Computed values

| Formula | Symmetry | System | Method | Calculated E_gap [eV] |
|---|---|---|---|---|
| LuSc4 | No. 139 | - | HSE06 | 0.00 |
| Nb10GaGe | No. 12 | - | LDA | 0.00 |
| Sc5Al3N8 | No. 99 | - | DD-RSH-CAM | 1.60 |
| kesterite Cu2ZnSnS4 | - | +3% uniaxial strain along [001], other dimensions held | evGW0@r2SCAN | 0.93 |